MoCl2 on C-precovered Mo(110) (5.3 C/nm²), cell cross-section 1.12 nm^2 by RPBE//rev-vdW-DF2 (remark: the same calculation in rev-vdW-DF2 missed its lab check on clean surfaces; the surface itself rearranges; the layer has a lower arrangement that the search missed) -> formation energy (against Mo(s), HCl(g) and H2(g)) -2.42 eV, change in adsorption energy from the clean surface (positive if weaker) -0.23 eV
CH3N(CH)CCHN(CH2)CH2 adsorbed on Ni-terminated δ-Ni2Si(100) (axes b < a < c) by RPBE//rev-vdW-DF2 (remark: the same calculation in rev-vdW-DF2 missed its lab check) -> formation energy (against CH4(g), NH3(g) and H2(g)) 10.19 eV
interstitial O2 molecule in amorphous In-Ga-Zn oxide (In:Ga:Zn = 1:2:1), at a site beside a void where it rests at charge 0 as a triplet O2 molecule, with O bonded to In at 2.59 Å, and O bonded to In at 2.45 Å, Fermi level at the conduction band minimum, against O2 gas by DD-PBE0 (remark: a learned potential made the glass; not checked against measurements, and a related check on crystals missed; without dispersion; one site in one model; includes a lasting rearrangement of the glass) -> formation energy (charge -1) -1.15 eV
Al(acac)Cl adsorbed on Al/Sc-terminated Al3Sc(111), acac: acetylacetonate by rev-vdW-DF2 (remark: this method missed its lab check; some starts fell apart, so it may be short-lived) -> formation energy (against Al(s), CH4(g), H2O(g), HCl(g) and H2(g)) 1.16 eV
atomic C adsorbed on Mo/N-terminated β-Mo2N(001) by RPBE//rev-vdW-DF2 (remark: the same calculation in rev-vdW-DF2 missed its lab check) -> formation energy (against CH4(g) and H2(g)) 0.98 eV
CH2CHC(O)CHCCHC on Rh(111) by RPBE//rev-vdW-DF2 (remark: the same calculation in rev-vdW-DF2 missed its lab check) -> formation energy (against CH4(g), H2O(g) and H2(g)) 9.90 eV
Cl at an interstitial site in amorphous In-Ga-Zn oxide (In:Ga:Zn = 5:1:3 at. ratio), at a site where it rests at charge -1 as a chloride ion, with Cl bonded to In at 2.38 Å, Zn at 2.50 Å, Ga at 2.67 Å, Fermi level at the conduction band minimum, against ½Cl2 by HISS (remark: a learned potential made the glass; not checked against measurements; one site in one model) -> formation energy (charge -1) -1.00 eV
O at an interstitial site in low-density amorphous InGaZnO4, ρ = 5.53 g cm⁻³, at a site where it rests at charge 0 as a peroxide ion, with O bonded to Ga at 1.91 Å, Zn at 2.02 Å, and O bonded to Zn at 1.90 Å, In at 2.20 Å, Fermi level at the conduction band minimum, against ½O2 by HSE06 hybrid DFT (remark: a learned potential made the glass; not checked against measurements, and a related check on crystals missed; a single hole may be bound too weakly; one site in one model; includes a lasting rearrangement of the glass; a lower form of another sort isn't counted) -> formation energy (charge -1) 0.32 eV
cyclo[C(CH3)N(CH3)SiN(CH3)](ads) on Ir(111) by r2SCAN+rVV10//rev-vdW-DF2 (remark: the same calculation in rev-vdW-DF2 missed its lab check) -> formation energy (against CH4(g), NH3(g), SiH4(g) and H2(g)) 1.73 eV
cyclo[C(CHCH)CCHCHCHCH](ads) on Ru(10-15) by RPBE//rev-vdW-DF2 (remark: the same calculation in rev-vdW-DF2 missed its lab check) -> formation energy (against CH4(g) and H2(g)) 9.35 eV
SiH3SiH2 adsorbed on Co/Si-terminated CoSi(100) by r2SCAN+rVV10//rev-vdW-DF2 (remark: the same calculation in rev-vdW-DF2 missed its lab check; the slab's lower magnetic state isn't used) -> formation energy (against SiH4(g) and H2(g)) -2.80 eV
one extra H2O molecule (intact or dissociated into two OH groups) in amorphous In-Ga-Zn-O (In:Ga:Zn = 3:1:1), mean over sites beside voids, Fermi level at the conduction band minimum, against water vapour by r2SCAN meta-GGA (remark: a learned potential made the glass; not checked against measurements, and a related check on crystals missed; without dispersion) -> formation energy (charge 0, as two hydroxyls) -1.17 eV, formation energy (charge 0, as a whole molecule) -0.74 eV